Computed values

RPBE//r2SCAN+rVV10 run on pristine Ru(0001), inhibitor layer of ethanol (bound by EtOH → C2H5O* + ½ H2), 1.57 nm² cell (remark: r2SCAN+rVV10 missed its lab check on layers' densities and losses) finished: reaction energy per additional molecule on increasing the coverage from 0 to 0.6 nm⁻² = -0.15 eV, reaction energy per additional molecule on increasing the coverage from 0.6 to 1.3 nm⁻² = -0.03 eV, reaction energy per additional molecule on increasing the coverage from 1.3 to 1.9 nm⁻² = 0.01 eV, reaction energy per additional molecule on increasing the coverage from 1.9 to 2.5 nm⁻² = 0.14 eV, reaction energy per additional molecule on increasing the coverage from 2.5 to 3.8 nm⁻² = 0.23 eV, reaction energy per additional molecule on increasing the coverage from 3.8 to 4.4 nm⁻² = 0.21 eV
transition-state theory on r2SCAN+rVV10 run on pristine W(110), WCl5 adsorbed on a full inhibitor layer of aniline (bound by aniline → C6H6N* + ½ H2; 2.0 per nm²), 1.48 nm² cell, gas at 10 Pa (remark: not checked against measurements; the inhibitors move aside, over an unknown barrier; with estimated vibrations) finished: common logarithm of the fraction of sites occupied by the intact molecule at equilibrium at 400 °C, disregarding reactions = 0.0
r2SCAN+rVV10 run on pristine Cu(111), reaction Hf(NMe2)4 → Hf(NMe2)3* + NMe2* (Hf(NMe2)4 = tetrakis(dimethylamido)hafnium) at a full inhibitor layer of iodoethane (bound by EtI → C2H5* + I*; 2.7 per nm²), less one molecule per cell,, 1.48 nm² cell (remark: not checked against measurements; the inhibitors move aside, over an unknown barrier) finished: apparent barrier (transition state vs. separated reactants) = -0.01 eV, transition-state energy relative to the adsorbed state = 1.08 eV, energy of the adsorbed products relative to the separated reactants = -0.05 eV
HSE06 on r2SCAN geometries run on amorphous In-Ga oxide (In:Ga = 1:1), In atom (neighbours O at 2.05, 2.06, 2.08 and 2.09 Å; nearest metal In at 3.29 Å; 2.22 Å from the defect) at an O vacancy (charge +2; the missing O was bonded to 3 In and 1 Ga; nearest metals In at 2.2 Å, Ga at 2.3 Å, In at 2.5 Å, In at 2.6 Å and Ga at 3.8 Å) (remark: such values missed their lab check, which had only other elements; a learned potential made the glass) finished: quadrupole coupling constant C_Q of ¹¹⁵In = 238 MHz, asymmetry parameter of the nuclear quadrupole interaction = 0.79
r2SCAN+rVV10 run on a-HfO2 (6.7 OH/nm²), reaction MoF6 → MoF5* + F* (with one of the surface's O pulled off it and onto the Mo in the product's settled form), 1.19 nm² cell (remark: this method missed its lab check on barriers; a higher saddle may lie on the way; one patch of a glass that a learned potential made; other bonds change too) finished: apparent barrier (transition state vs. separated reactants) = -2.12 eV
r2SCAN on r2SCAN+rVV10 geometries run on surface of dried amorphous SiO2, with exposed Si atoms under strain and 1.4 free OH per square nanometre, N atom (bonded to 3 H, and to Si of the surface) of intact adsorbed NH3, coverage 0.69 per nm² (remark: one small patch, and a learned potential made the glass; the surface is metastable, as it has a lower form) finished: ground-state Bader charge of N = -1.37 e, Bader atomic charge q(N) in the core-hole final state, hole charge counted = -1.38 e, adsorbate's uptake of Bader electrons in response to core ionisation (overstates the charge transfer) = 0.15
ωB97M-V//r2SCAN+rVV10 run on amorphous Si2N2O (1.7 NH2/nm², 3.4 OH/nm², 3.4 NH/nm²), reaction OH* + BuSH → SBu* + H2O (BuSH = butanethiol), 1.18 nm² cell (remark: not checked against measurements; its edge-sharing tetrahedra may be unusually reactive; one patch of a glass that a learned potential made; the slab has a lower form) finished: energy of the adsorbed products relative to the separated reactants = -0.30 eV, overall reaction energy, separated reactants to separated products = 0.26 eV, by-product desorption energy = 0.56 eV
r2SCAN-D4//ωB97X-D3(BJ) run on F atom loss from gaseous SbFCl to form SbCl (remark: not checked against measurements) finished: ΔE_diss(0 K) = 4.38 eV
rev-vdW-DF2 run on adsorbate-free α-Al2O3(0001), ordered monolayer of the alcohol C12H26O (R-OH → RO* + H*, R = dodecyl, H* on a surface anion), 2.56 molecules per nm², 1 per cell (remark: this kind of calculation missed its lab check; such tilts were far too large) finished: angle between the chain axis and the surface normal = 64 degrees
HSE run on beta-Ga2O3 (C2/m), vacancy of O next to interstitial H, on the O site with 3 Ga neighbours at a mean 1.91 Å, net spin 1 μB at charge +2 and 0 μB at charge +1, in a metastable form at charge +1 (remark: one charge is never the lowest (negative U); the pair isn't bound at some charges; such values missed their lab check) finished: E_rel (q = +2, from the q = +1 geometry) = 1.31 eV, Huang–Rhys factor S for relaxation in charge state +2 from the geometry of charge state +1 = 44, effective phonon energy at charge +2, +2/+1 configuration coordinate = 25 meV, E_rel (q = +1, from the q = +2 geometry) = 1.23 eV, Huang–Rhys factor S for relaxation in charge state +1 from the geometry of charge state +2 = 41, effective phonon energy at charge +1, +2/+1 configuration coordinate = 25 meV
DD-RSH-CAM run on Dy2O3 (Ia-3), F on O's site (remark: a lower state may be missing; the host's gap may be too wide; this method missed its lab check; 4f levels left out) finished: charge-state transition level (+/0) referenced to the VBM = 5.95 eV, charge-state transition level (+/0) under the CBM = 0.79 eV, charge-state transition level (0/-) referenced to the VBM = 6.54 eV, charge-state transition level (0/-) under the CBM = 0.20 eV
r2SCAN+rVV10 run on Mg substituting for Zn at the 180° domain wall on (11-20) in wurtzite ZnO, the armchair inversion boundary, charge 0, one defect per 116 Å² of wall finished: minimum bond length at Mg in the minimum-energy configuration at the domain wall = 1.94 Å, Mg Bader charge at the energetically favored wall site = 1.74 e, distance from Mg to its nearest bonded neighbour in the preferred domain = 1.95 Å, Bader charge on Mg in the energetically favored domain = 1.74 e
one-shot HSE06 on r2SCAN+rVV10 orbitals and geometries run on vacuum-separated ZrO2 (-101) slab containing 8 cation layers and constructed from the monoclinic structure (space group P21/c), with 2 × (O replaced by 2 F) on each face per 35 Å² cell (remark: not checked against measurements; the k-mesh can miss a band edge) finished: EA (bulk band edge, mean of both faces) = 3.98 eV
CCSD(T)//ωB97X-D3(BJ) run on the gas-phase dissociative electron attachment e⁻ + IrO → Ir⁻ + O (remark: not checked against measurements; some of this molecule's thresholds have a large triples correction; a ground state's spin is unsure) finished: thermodynamic threshold (T = 0 K) = 2.97 eV
RPBE on r2SCAN geometries run on Si3N4, PKA on the Si sublattice, β-Si3N4 structure, bonded to 4 N, 182-atom cell at 0 K, kicked along [0.23 0.03 -0.26 1], 60° from pointing at a bonded neighbour, on a line that passes 1.2 Å from the N atom 3.4 Å ahead, one trajectory after a recoil of 35.7 eV (remark: not checked against measurements) finished: maximum potential energy along the trajectory relative to the perfect crystal = 27.21 eV
transition-state theory on rev-vdW-DF2//r2SCAN+rVV10 run on a-TiO2 (4.1 OH/nm²), bis(ethylcyclopentadienyl)ruthenium adsorbed on a full inhibitor layer of acetylacetone (enol) (bound by Hacac + OH* → C5H7O2* + H2O; 2.0 per nm²), less one molecule per cell,, 1.46 nm² cell (remark: not checked against measurements; one patch of a glass that a learned potential made; with estimated vibrations) finished: Arrhenius E_des for intact molecular desorption at 250 °C = 0.75 eV, log10 of the molecular desorption rate constant in s⁻¹ at 150 °C = 9.3, log10 of the molecular desorption rate constant in s⁻¹ at 250 °C = 11.0, log10 of the molecular desorption rate constant in s⁻¹ at 350 °C = 12.2
rev-vdW-DF2//r2SCAN+rVV10 run on HBr-adsorbed Si(100) (θ = 0.8 HBr/nm², clean starting surface: p(2×2), buckled dimers), removal of one surface atom as SiBr(g), 1.18 nm² cell (remark: not checked against measurements; an upper bound) finished: E_removal (easiest site found, any ligands from the surface) = 5.83 eV
r2SCAN with semicore states run on InGaZnO4 (amorphous, low density, 5.24 g/cm³), Zn atom (bonded to 5 O at 1.92 to 2.26 Å), defect-free, quenched sample 2 (remark: such values missed their lab check; a learned potential made the glass) finished: QCC C_Q for Zn-67 = -12.9 MHz
r2SCAN with half a core hole run on amorphous mixed oxide of indium, gallium and zinc in the atomic proportions 3:1:2, O atom (neighbours Zn at 1.92 Å (which has 5 O), In at 2.07 Å (5 O), In at 2.10 Å (6 O)), defect-free, quenched sample 1, 1 eV broadening, energy scale calibrated to ZnO's measured peak (remark: such values missed their lab check; a learned potential made the glass) finished: photon energy at which the O K-edge absorption cross section first reaches 0.25 Mb = 531.14 eV, O K-edge XAS centroid (528–548 eV) = 538.73 eV, location of the 1st of 3 maxima in the O K-edge absorption cross-section = 532.9 eV, O K-edge absorption peak energy (2nd of 3 peaks) = 536.9 eV, O K-edge absorption peak energy (3rd of 3 peaks) = 544.8 eV
scalar-relativistic CCSD(T) run on free pair of neutral carbon and rhenium atoms, lowest electronic state found, relative to the separate atoms (remark: not checked against measurements; lacks spin-orbit coupling, which matters here) finished: interaction potential at an internuclear distance of 1.4 Å = -1.935 eV, interaction potential at an internuclear distance of 1.5 Å = -4.093 eV
transition-state theory on rev-vdW-DF2 with r2SCAN+rVV10's prefactor run on adsorbed Fe monomer on graphene (remark: the same calculation in r2SCAN+rVV10 missed its lab check on barriers; assumes that the spin changes freely along the path; functionals disagree on its spin) finished: hop frequency per pathway in the easiest direction at 25 °C = 240000 s⁻¹, hop frequency per pathway in the easiest direction at 100 °C = 5.9e+06 s⁻¹, hop frequency per pathway in the easiest direction at 250 °C = 2.3e+08 s⁻¹, hop frequency per pathway in the easiest direction at 400 °C = 1.8e+09 s⁻¹
RPBE//rev-vdW-DF2 run on RhCl(PF3) adsorbed on Rh(111) precovered with 4.0 CO per nm², 1.01 nm² cell (remark: the same calculation in rev-vdW-DF2 missed its lab check on clean surfaces) finished: formation energy w.r.t. Rh(s) + HCl(g) + HF(g) + PH3(g) + H2(g) = -1.42 eV, ΔE_ads relative to the clean surface (positive = weaker adsorption) = 0.42 eV
dielectric-dependent range-separated hybrid r2SCAN run on vacancy of B beside an adatom of H in free-standing monolayer h-BN (remark: such values missed their lab check) finished: charge-state transition level (0/-) referenced to the VBM = 3.81 eV, position of the 0/-1 defect transition level relative to E_vac = -4.03 eV
r2SCAN+rVV10 run on O(2×1)/Mo(110) with threefold-hollow adsorption at θ_O = 0.5, surface Mo atom (bonded to 2 O and 10 Mo, and to N of the adsorbate; 1.1 Å below the adsorbate-free surface's top heavy atom) beside intact adsorbed Sn(NMe2)4, coverage 0.89 per nm² finished: distance from Mo to its nearest bonded O neighbour = 2.06 Å, length of the longest molybdenum–oxygen bond = 2.15 Å, shortest Mo-Mo bond distance = 2.51 Å, upper end of the Mo–Mo bond-length range = 3.25 Å, distance from surface Mo to the bonded N atom of the adsorbate = 2.47 Å